Computed values

TiNb2Cu [P4mm, no. 99], (110)-oriented surface, 4.6 Å thick layer by optB88-vdW (remark: doubtful: it includes the strain energy of another functional's geometry) -> surface energy 2.17 J/m2
Hg3ZnTe4 [I-42m, no. 121], (100)-oriented surface, 12.8 Å thick layer by DFT-r2SCAN -> surface energy 0.39 J/m2
SrRhNiSb2 [P4/nmm, no. 129], (100)-oriented surface, 8.9 Å thick layer by DFT-r2SCAN -> surface energy 0.76 J/m2
CaSc4Ga5 [P4/mmm, no. 123], (110)-oriented surface, 7.1 Å thick layer by DFT-HSE06 (remark: doubtful: it includes the strain energy of another functional's geometry) -> surface energy 1.06 J/m2
BaAl2Ti2O8 [P-3, no. 147], (10-11)-oriented surface, 4.1 Å thick layer by HSEsol+SOC (remark: doubtful: it includes the strain energy of another functional's geometry) -> surface energy 0.84 J/m2
SrScAgTe3 [P2_1/m, no. 11], (100)-oriented surface, 16.2 Å thick layer by HISS+SOC (remark: doubtful: it includes the strain energy of another functional's geometry) -> surface energy 0.57 J/m2
MoPt3Cu2 [P4/mmm], (101) surface, 10.7 Å film by optB88-vdW (remark: doubtful: it includes the strain energy of another functional's geometry) -> surface energy 2.28 J/m2
Ni3Ti-type TiPt3, (0001)-oriented surface, 11.2 Å thick layer by HSEsol (remark: doubtful: it includes the strain energy of another functional's geometry) -> surface energy 2.32 J/m2
LiLa2O3H [Immm, no. 71], (010)-oriented surface, 7.5 Å thick layer by DFT-PBEsol -> surface energy 0.97 J/m2
NiSiO3 [C2/c], (001) surface, 4.9 Å film by BEEF-vdW (remark: doubtful: it includes the strain energy of another functional's geometry) -> surface energy 1.15 J/m2
Ti6Ni7 [R-3m, no. 166], (10-11)-oriented surface, 8.1 Å thick layer by PET-OMat-S (machine-learned potential) -> surface energy 2.25 J/m2
Sc5Co4Ga [P4/mmm, no. 123], (101)-oriented surface, 9.2 Å thick layer by DFT-PBEsol -> surface energy 2.13 J/m2
Mg3Pd3Ga2 [Cmcm], (010) surface, 9.9 Å film by DFT-PBEsol -> surface energy 1.07 J/m2
Mg2YGa4 [C2/c, no. 15], (001)-oriented surface, 5.7 Å thick layer by DFT-PBEsol -> surface energy 0.96 J/m2
RbNaHgF6 [P312, no. 149], (11-20)-oriented surface, 8.8 Å thick layer by vdW-DF3-opt1 (remark: doubtful: it includes the strain energy of another functional's geometry) -> surface energy 0.31 J/m2
potassium hexafluorophosphate [R-3, no. 148], (11-20)-oriented surface, 7.3 Å thick layer by PET-MAD-S 1.6 (machine-learned potential) -> surface energy 0.13 J/m2
Ba2Ag6As5 [I4/mmm, no. 139], (101)-oriented surface, 4.5 Å thick layer by SevenNet-l3i5 (machine-learned potential) -> surface energy 0.39 J/m2
BaIrIn2 [Cmcm, no. 63], (001)-oriented surface, 12.1 Å thick layer by DFT-PBEsol -> surface energy 0.90 J/m2
MgIn2P2 [P63/mmc], (10-10) surface, 10.2 Å film by MACE-MPA-0 (machine-learned potential) -> surface energy 0.79 J/m2
LaIr2GeP [P4/nmm], (100) surface, 8.3 Å film by DFT-PBEsol -> surface energy 1.30 J/m2
Cu2Al [Cmcm, no. 63], (001)-oriented surface, 6.4 Å thick layer by DFT-r2SCAN -> surface energy 1.33 J/m2
Ca4BiTe2Br [I4/mmm, no. 139], (100)-oriented surface, 6.3 Å thick layer by r2SCAN+D3(BJ)-ATM+SOC (remark: doubtful: it includes the strain energy of another functional's geometry) -> surface energy 0.43 J/m2
Hf6CuTe2 [P-62m, no. 189], (10-10)-oriented surface, 13.0 Å thick layer by DFT-HSE06 (remark: doubtful: it includes the strain energy of another functional's geometry) -> surface energy 1.41 J/m2
TaNb2 [I4/mmm, no. 139], (001)-oriented surface, 9.8 Å thick layer by DFT-PBEsol -> surface energy 2.59 J/m2
InAu2Sb [P-6m2, no. 187], (11-20)-oriented surface, 8.6 Å thick layer by DFT-r2SCAN -> surface energy 0.67 J/m2
InGa2AsSb2 [Imm2, no. 44], (010)-oriented surface, 12.9 Å thick layer by DFT-PBEsol -> surface energy 0.52 J/m2
FeCoPt [I4mm, no. 107], (100)-oriented surface, 5.3 Å thick layer by HSE12s (remark: doubtful: it includes the strain energy of another functional's geometry) -> surface energy 1.48 J/m2
V3Cu2 [I4/mmm, no. 139], (001)-oriented surface, 6.9 Å thick layer by DFT-r2SCAN -> surface energy 2.35 J/m2
Tl2Pb2Se3 [C2/m, no. 12], (110)-oriented surface, 8.2 Å thick layer by r2SCAN+SOC (remark: doubtful: it includes the strain energy of another functional's geometry) -> surface energy 0.25 J/m2
KGeTe3 [P-1, no. 2], (001)-oriented surface, 13.0 Å thick layer by DFT-PBEsol -> surface energy 0.23 J/m2
MgRuGa [I4mm, no. 107], (110)-oriented surface, 11.2 Å thick layer by PET-MAD-S 1.6 (machine-learned potential) -> surface energy 1.61 J/m2
Ti3Ru [Fm-3m], (110) surface, 4.4 Å film by r2SCAN+SOC -> surface energy 2.03 J/m2